* Ag₂CdSiS₄ in No. 121: DFT-r2SCAN density 4.51 g/cm³, energy above competing phases 14 meV/atom, cohesive energy 3.47 eV/atom
* (112̄1) ScMgIn surface in No. 189: DFT-r2SCAN surface energy 1.07 J/m²
* BiInO₄ in No. 13: DFT-HSE06 calculated band gap 1.16 eV
* FeCu₂Al₄ in No. 139: DFT-r2SCAN calculated band gap 0.00 eV
* (221̄) Zr₅O₂ surface in No. 15: the study of adsorption in HSE06+D4 (starting from r²SCAN's structures) adsorption energy of H by HSE06+D4 -1.54 eV
* CaFe2O4-type strontium indium oxide: the study of doping limits (r²SCAN, against HSE06's band edges) n-type doping limit below the conduction-band bottom -0.51 eV, p-type doping limit above the valence-band top 0.86 eV
* Sc₃PtCu₂ in No. 164: r²SCAN, from the Fermi surface mean plasma frequency 4.19 eV
* Nd₂Te₅ in No. 63: r²SCAN+rVV10 elongation of the equilibrium shape 1, flatness of the equilibrium shape 3.065, share of the equilibrium shape on its main form of face 57 %, mean surface energy of the equilibrium shape 0.34 J/m², formation energy of a 5 nm particle -1.203 eV per atom, sphericity of the equilibrium shape 0.74
* BaAgBi in No. 194: r²SCAN+rVV10 density 7.68 g/cm³, energy above competing phases -53 meV/atom, cohesive energy 3.42 eV/atom, states at Fermi level 0.00 per eV per atom
* PdZnIn in Pnma: r²SCAN+rVV10 density 9.51 g/cm³, energy above competing phases 48 meV/atom, cohesive energy 3.36 eV/atom, states at Fermi level 0.26 per eV per atom
* lithium trivanadate in No. 11: DFT-r2SCAN magnetic moment 0.00 μB per atom
* Ba₉Ca₁₇SnO₂₇ in No. 156: r²SCAN0 formation energy -2.88 eV per atom
* L10 VIr in No. 123: DFT-r2SCAN density 14.71 g/cm³, energy above competing phases 42 meV/atom, cohesive energy 6.44 eV/atom, states at Fermi level 0.78 per eV per atom
* CaSn3 in Pm-3m, (221) surface: DFT-r2SCAN work function 3.68 eV
* (101̄1) Mo₃N₂ surface in No. 166: DFT-PBEsol work function 4.63 eV
* Ba₂HfS₄ in No. 139: DFT-HSE06 calculated least direct gap 1.79 eV, calculated band gap with spin-orbit coupling 1.63 eV